First-principles data

AlH3(N(CH3)3) adsorbed on Al/Ni-terminated NiAl(110) precovered with 1.2 acac per nm², 1.64 nm² cell, acac: acetylacetonate | rev-vdW-DF2 | d_min(Al–Ni), adsorbate Al to surface Ni: 2.42 Å | shortest Al_ads–Al_surf distance: 2.89 Å | d_min(H–Ni), adsorbate H to surface Ni: 1.56 Å | Al–N bond length in the adsorbate: 2.12 Å | C–N bond length in the adsorbate: 1.49 Å | maximum Al–H bond distance in the adsorbate: 1.85 Å